Simulation summary

At the r2SCAN level, YPb2 intermetallic (space group Cmcm, no. 63) shows an imaginary part of the interband dielectric function at 3 eV of 13 and an imaginary part of the interband dielectric function at 5 eV of 6.4.